DFT results

Ta2O5 (Cmmm), (110)-oriented surface, slab thickness = 3.7 Å
functional: optB88-vdW
remark: doubtful: it includes the strain energy of another functional's geometry
surface energy γ: 0.77 J/m2

ordered Si2.5Ge0.5N4 (Pm), neutral Ge antisite on the Si site (GeSi) (site 2 of 5), periodic cell with 42 atoms
functional: PBEsol
computed width of the largest electronic gap close to EF: 3.833 eV
computed energy gap between occupied and unoccupied states: 3.833 eV

fergusonite YNbO4 (C2/c), neutral Y vacancy, 24-atom cell, from the pure elements
functional: r2SCAN+rVV10
defect formation enthalpy ΔHf: 16.05 eV

chalcopyrite AgInTe2, (110)-oriented surface, slab thickness = 7.0 Å
functional: r2SCAN
remark: doubtful: it includes the strain energy of another functional's geometry
surface energy γ: 0.28 J/m2

wurtzite AlP (P63mc), (10-10) surface, 6.7 Å film
functional: AM05
conduction band minimum below the vacuum level: 3.88 eV

ReSTe (F-43m), (001)-oriented surface, slab thickness = 15.1 Å
functional: PBEsol
workfunction: 4.77 eV

Sr3As2O8 (R-3m), neutral O vacancy defect (VO) (3-fold site), periodic cell with 52 atoms
functional: SCAN
computed width of the largest electronic gap close to EF: 3.882 eV
computed energy gap between occupied and unoccupied states: 3.882 eV

NiAl7 (I4/mmm)
functional: PBEsol
lattice parameter a: 3.921 Å
lattice parameter c: 15.57 Å

FeSbAs (Pmn21), (100) surface, 4.6 Å film
functional: PBE
remark: doubtful
surface energy γ: 1.04 J/m2

MgCaO2 (R-3m), neutral Mg vacancy defect (VMg), periodic cell with 28 atoms
functional: PBEsol0
computed width of the largest electronic gap close to EF: 5.459 eV
computed energy gap between occupied and unoccupied states: 0.000 eV
net μ_spin per cell: 2 Bohr magnetons
maximum local spin moment: 0.257 Bohr magnetons

ordered PdPtBr3.5Cl0.5, 2D sheet
functional: HSE06
E_vac − E_VBM: 6.92 eV

Hf3Ge2 (P4/mbm), vanadium at the Hf position (6-fold site), substitution level 1/18
functional: r2SCAN
lattice parameter a: 7.100 Å
lattice parameter c: 3.667 Å
avg. dopant–NN distance (6 neighbors): 2.714 Å
ΔV/V (per-atom volumes): -1.381 %

pseudobrookite-type Ti3O5, (001)-oriented surface, slab thickness = 9.9 Å
functional: r2SCAN
remark: doubtful: it includes the strain energy of another functional's geometry
surface energy γ: 1.35 J/m2

ordered In0.5Ga0.5S0.5Se0.5 (P3m1)
functional: r2SCAN+D3(BJ)
remark: doubtful: it includes the strain energy of another functional's geometry
ΔHf: -0.70 eV per atom

AlGa5N6 (P31m)
functional: PET-MAD-S 1.6 (machine-learned potential)
ΔHf: -0.84 eV per atom

β-Si3N4, O at the N position (ON) (site 1 of 2), substitution level 1/16
functional: PBEsol
ΔE_sub: 1.13 eV